Simulation summary

## sapphire (Al2O3), defect pair of a Si-on-Al substitution and H at an interstitial site, charge +1, spin 1/2, about C1 symmetry, nucleus: O with 4 Al at 1.84 to 1.98 Å and 1 H at 2.03 Å, 2.03 Å from the atom with the most spin
r²SCAN on HSE06 geometries results
remark: this charge is never the stable one; in a test radical the isotropic part was over 25% off the all-electron value
isotropic hyperfine interaction with the oxygen-17 nucleus: -40.8 MHz
¹⁷O axial hyperfine parameter b with A∥ = a + 2b: -9.35 MHz

## overlayer of Al2O3 on (001)-oriented In0.5Ga0.5As terminated by cations, O atom (bonded to 3 Al at 1.76 to 1.90 Å; 4.1 Å from the defect's centre; 2.8 Å into the amorphous Al2O3 from the interface) at an O vacancy (charge 0; 5.8 Å into the amorphous Al2O3 from the interface) in a stack
PBEsol ΔSCF on HSE06 geometries results
remark: atoms' shifts narrowly missed their lab check; one small model of the interface; the alloy is an ordered stand-in
XPS binding-energy shift of O 1s from the same atom's defect-free value: 0.05 eV
initial-state O 1s binding energy shift relative to the same atom in the defect-free structure: 0.05 eV
screening part of the defect-induced O 1s core-level shift (same atom, with vs. without the defect): 0.00 eV

## 1st intermediate of aq. Ga-P cleavage by HBr (Ga(OH)2(H2O)-PH2, cluster model for GaP), 3 further explicit waters, etchant at 1 mol/L, its parts already together, a path on which the metal first binds the new group; at this point: with the bond whole and a new group other than water on the metal
B3LYP-D4/C-PCM results
distance between the central Ga and the leaving P: 2.333 Å
new Ga–Br bond length: 2.399 Å
angle between the newly formed bond and the leaving-group bond: 116 deg

## H-type WSe2/MoSe2 heterobilayer with AbA/BaB stacking (bottom/top), sites lettered from the bottom, anions in capitals, strained to a common lattice, in an applied vertical field D/ε0, positive upward, atoms held fixed, steps are vacuum above minus below, without the applied field's own drop
r²SCAN+rVV10 results
remark: not checked against measurements
electrostatic potential jump at a displacement field of -2 V/nm: -2254.3 mV
electrostatic potential jump at a displacement field of -1 V/nm: -1144.4 mV
electrostatic potential jump at a displacement field of -0.4 V/nm: -478.5 mV
electrostatic potential jump at a displacement field of 0 V/nm: -34.7 mV
electrostatic potential jump at a displacement field of 0.4 V/nm: 409.0 mV
electrostatic potential jump at a displacement field of 1 V/nm: 1074.5 mV

## SiO2 on a 4H-SiC(11-20) substrate, Si atom (bonded to 4 C at 1.83 to 1.88 Å; 2.6 Å from the defect's centre; 5.1 Å into the 4H-SiC from the interface) at interstitial C (charge +1; spin moment 1 μB; 7.3 Å into the 4H-SiC from the interface) in a stack
PBEsol ΔSCF on HSE06 geometries results
remark: atoms' shifts narrowly missed their lab check; one small model of the interface; the frozen core made Si's shifts 12% too large in test molecules
initial-state part of ΔE_B(Si 2p) w.r.t. the mean E_B of interior sites in 4H-SiC with the defect absent: 0.45 eV
Si 2p binding energy shift due to final-state effects, relative to the average inside the 4H-SiC with the defect absent: -0.08 eV

## amorphous mixed oxide of indium, gallium and zinc in the atomic proportions 2:1:2, Zn atom (neighbours O at 1.97, 2.03, 2.03 and 2.09 Å; nearest metal In at 2.90 Å; 2.15 Å from the defect) at an O vacancy (charge +2; the missing O was bonded to 1 Ga and 3 Zn; nearest metals Ga at 2.1 Å, Zn at 2.2 Å, Zn at 2.3 Å, Zn at 2.7 Å and Zn at 3.2 Å)
HSE06 on r²SCAN geometries results
remark: such values missed their lab check; a learned potential made the glass; includes a lasting rearrangement of the glass
⁶⁷Zn NQCC (C_Q): -18.4 MHz
quadrupolar asymmetry: 0.78

## bare W(110), reaction CoCp2 → C10H9Co* + H* (by C-H scission; CoCp2 = bis(cyclopentadienyl)cobalt), 1.13 nm² cell
RPBE//r²SCAN+rVV10 results
remark: r2SCAN+rVV10 missed its lab check on barriers
transition-state energy relative to the separated reactants: -1.17 eV

## As1 In1, N-on-As substitution, electrically neutral
GGA-PBEsol results
remark: the host's gap nearly or wholly closes in this functional
stretching force constant between nitrogen and each of its 4 nearest indium atoms: 4.3 eV/Å²